| compound | space group | system | functional | remark | result |
|---|---|---|---|---|---|
| tetragonal copper dialuminide | I4/mcm, no. 140 | unsupported 1.1-nm-thick nanosheet with (100) faces, made, 11 atomic planes, both surfaces truncated at the Al plane 1.09 Å above the next Al plane, ordered array of 3.5 N adatoms per nm² on the upper surface, current in the [001] direction at 300 K, site-projected within atomic spheres | r²SCAN | partly reconstructed from the ideal cut | share of the ballistic conductance (layer 6 from the top, Cu) 14.6 %; share of the ballistic conductance (layer 7 from the top, Al) 6.4 %; share of the ballistic conductance (layer 8 from the top, Al) 5.3 %; share of the ballistic conductance (layer 9 from the top, Cu) 15.9 %; share of the ballistic conductance (layer 10 from the top, Al) 6.4 %; share of the ballistic conductance (layer 11 from the top, Al) 6.1 % |
| tetragonal tantalum phosphide | I4_1md, no. 109 | unsupported 0.57-nm-thick nanosheet with (001) faces, made, 4-atomic-layer film with inequivalent surfaces, ordered O overlayer (9 atoms nm⁻²) on the Ta-terminated top side, at 300 K, current parallel to the less conductive in-plane <100> axis, atomic-sphere projection | r²SCAN | - | share of the ballistic conductance (on the adsorbed O) 5.6 %; share of the ballistic conductance (layer 1 from the top, Ta) 43.1 %; share of the ballistic conductance (layer 2 from the top, P) 3.7 %; share of the ballistic conductance (layer 3 from the top, Ta) 32.8 %; share of the ballistic conductance (layer 4 from the top, P) 14.8 % |
| hexagonal molybdenum phosphide | P-6m2, no. 187 | unsupported 0.65-nm-thick nanosheet with (11-20) faces, made, 4 atomic planes, ordered array of 5.6 H adatoms per nm² on the upper surface, at 300 K, current flow in the [0001] direction, resolved by projecting onto atom-centered spheres | r²SCAN | magnetic here, unlike the bulk, perhaps spuriously; functionals differ widely on its moments | share of the ballistic conductance (on the adsorbed H) 0.3 %; share of the ballistic conductance (layer 1 from the top, Mo/P) 26.7 %; share of the ballistic conductance (layer 2 from the top, Mo/P) 19.4 %; share of the ballistic conductance (layer 3 from the top, Mo/P) 22.0 %; share of the ballistic conductance (layer 4 from the top, Mo/P) 31.7 % |
| tetragonal ditantalum silicide | I4/mcm, no. 140 | unsupported 1.6-nm-thick nanosheet with (110) faces, made, atomic layers: 15, termination: Ta on Si (both surfaces), as-cut outer layer spacing: 0.75 Å, temperature: 300 K, current direction: [1-1-1], projection: atomic spheres | r²SCAN | - | share of the ballistic conductance (layer 1 from the top, Ta) 9.6 %; share of the ballistic conductance (layer 2 from the top, Si) 2.3 %; share of the ballistic conductance (layer 3 from the top, Ta) 6.0 %; share of the ballistic conductance (layer 4 from the top, Ta) 11.9 %; share of the ballistic conductance (layer 5 from the top, Ta) 5.9 %; share of the ballistic conductance (layer 6 from the top, Si) 0.8 % |
| Pt2Si | I4/mmm | free-standing 0.66 nm thick (101) film, 6 atomic layers, both faces Pt-terminated and cut 0.82 Å above the next Si layer, 300 K, current along [010], by projection on atomic spheres | r²SCAN | - | share of the ballistic conductance (layer 1 from the top, Pt) 26.7 %; share of the ballistic conductance (layer 2 from the top, Si) 4.6 %; share of the ballistic conductance (layer 3 from the top, Pt) 18.7 % |
| RuAl | Pm-3m | free-standing 0.78 nm thick (111) film, 9 atomic layers, both faces Al-terminated, with 6.5 H atoms/nm² adsorbed in an ordered layer on the top face, 300 K, current along [10-1], by projection on atomic spheres | r²SCAN | - | share of the ballistic conductance (layer 7 from the top, Al) 1.0 % |
| orthorhombic nickel monosilicide | Pnma, no. 62 | unsupported 3-nm-thick nanosheet with (010) faces, made, 18 atomic planes, ordered array of 3.5 N adatoms per nm² on the upper surface, at 300 K, current flow in the [100] direction, resolved by projecting onto atom-centered spheres | r²SCAN | - | share of the ballistic conductance (on the adsorbed N) 0.4 %; share of the ballistic conductance (layer 1 from the top, Ni/Si) 4.6 %; share of the ballistic conductance (layer 2 from the top, Ni/Si) 4.8 %; share of the ballistic conductance (layer 3 from the top, Ni/Si) 5.1 %; share of the ballistic conductance (layer 4 from the top, Ni/Si) 5.2 %; share of the ballistic conductance (layer 5 from the top, Ni/Si) 5.4 % |
| TiAl | P4/mmm | free-standing 1.16 nm thick (111) film, indices of the four-atom cell, 5 atomic layers, 300 K, current along [1-10], by projection on atomic spheres | r²SCAN | magnetic here, unlike the bulk, perhaps spuriously | share of the ballistic conductance (layer 1 from the top, Al/Ti) 18.3 %; share of the ballistic conductance (layer 2 from the top, Al/Ti) 23.0 %; share of the ballistic conductance (layer 3 from the top, Al/Ti) 17.4 % |